[PET-MAD-S 1.6 (machine-learned potential)] TiCu in P-6m2, (11-20) surface, 4.1 Å film: surface energy per unit area = 1.81 J m-2